Computed values

| Formula | Case | Method | Remark | E_seg at the most stable site vs. the same site type in bulk CoSi2 (negative if bound) [eV] |
|---|---|---|---|---|
| Cl substituting for Si at the Σ9 (221)[1-10] symmetric tilt grain boundary in fluorite CoSi2 | 0.79 solute atoms per nm² | r²SCAN | not checked against measurements | -1.11 |